Computed values

formula & case & theory & remark & O 1s XPS binding energy shift (initial-state approximation) referenced to the mean of all O sites in the defect-free film [eV] & initial-state ΔBE(O 1s) vs. the same atom without the defect [eV] \\
\hline
amorphous InGaZnO$_4$ & O atom (bonded to 3 In and 1 Zn; 3.41 Å from the defect) at an O vacancy (charge 0; the missing O was bonded to 2 Ga and 1 Zn; nearest metals Ga at 1.6 Å, Ga at 1.6 Å, Zn at 2.0 Å, Zn at 3.8 Å and In at 3.8 Å) & r²SCAN & not checked against measurements; a learned potential made the glass; with the core hole its sign may differ & 0.38 & 0.08 \\
amorphous InZnO_x (In/Zn = 2/1) & O atom (bonded to 3 In and 1 Zn; 2.79 Å from the defect) at interstitial H (charge -1; as H on metal; nearest metals In at 1.8 Å, In at 1.9 Å, Zn at 2.9 Å, In at 3.0 Å and Zn at 3.4 Å) & r²SCAN & not checked against measurements; a learned potential made the glass; usually not the lowest form at this charge; without the cell's charged background, about 0.2 eV higher per unit of positive charge; with the core hole its sign may differ & 0.47 & -0.25 \\
amorphous multicomponent oxide with In, Ga and Zn cations in a mole ratio of 2:2:1 & O atom (bonded to 2 In and 1 Zn; 1.62 Å from the defect) at interstitial H (charge -1; as a hydroxyl; nearest metals Ga at 2.3 Å, In at 2.5 Å, In at 2.7 Å, In at 2.9 Å and Zn at 3.2 Å) & r²SCAN & not checked against measurements; a learned potential made the glass; metals trap two of the electrons, and in HSE06 such forms are almost never as stable as charge +1; without the cell's charged background, about 0.2 eV higher per unit of positive charge; with the core hole its sign may differ & -0.51 & 0.20 \\
amorphous multicomponent oxide with In, Ga and Zn cations in a mole ratio of 4:2:3 & O atom (bonded to 3 In and 1 Zn; 2.56 Å from the defect) at an O vacancy holding one H (charge -1; as H on metal; the missing O was bonded to 3 In and 1 Zn; nearest metals In at 1.9 Å, In at 2.2 Å, In at 2.2 Å, In at 2.4 Å and Zn at 2.9 Å) & r²SCAN & not checked against measurements; a learned potential made the glass; it may ionize in a larger cell; metals trap two of the electrons, and in HSE06 such forms are almost never as stable as charge +1; without the cell's charged background, about 0.2 eV higher per unit of positive charge; with the core hole its sign may differ & 0.04 & 0.42 \\
amorphous multicomponent oxide with In, Ga and Zn cations in a mole ratio of 1:3:2 & O atom (bonded to 2 Ga and 1 Zn; 3.19 Å from the defect) at interstitial H (charge -1; as a hydroxyl; nearest metals Zn at 2.4 Å, In at 2.7 Å, Ga at 2.7 Å, Zn at 2.7 Å and In at 2.8 Å) & r²SCAN & not checked against measurements; a learned potential made the glass; metals trap two of the electrons, and in HSE06 such forms are almost never as stable as charge +1; includes a lasting rearrangement of the glass; without the cell's charged background, about 0.2 eV higher per unit of positive charge; with the core hole its sign may differ & -0.40 & -0.13 \\
amorphous multicomponent oxide with In, Ga and Zn cations in a mole ratio of 5:1:6 & O atom (bonded to 2 In, 1 Ga and 1 Zn; 3.78 Å from the defect) at interstitial H (charge -1; as a hydroxyl; nearest metals Zn at 2.4 Å, Zn at 2.5 Å, In at 2.6 Å, In at 2.6 Å and In at 3.1 Å) & r²SCAN & not checked against measurements; a learned potential made the glass; it may ionize in a larger cell; metals trap two of the electrons, and in HSE06 such forms are almost never as stable as charge +1; includes a lasting rearrangement of the glass; without the cell's charged background, about 0.2 eV higher per unit of positive charge; with the core hole its sign may differ & 0.17 & 0.02 \\
amorphous multicomponent oxide with In, Ga and Zn cations in a mole ratio of 4:1:1 & O atom (bonded to 2 In, 1 Ga and 1 Zn; 3.59 Å from the defect) at interstitial H (charge +1; as a hydroxyl; nearest metals Ga at 2.4 Å, In at 2.6 Å, In at 2.6 Å, In at 2.9 Å and Ga at 3.2 Å) & r²SCAN & not checked against measurements; a learned potential made the glass; without the cell's charged background, about 0.2 eV higher per unit of positive charge; with the core hole its sign may differ & 0.13 & 0.20 \\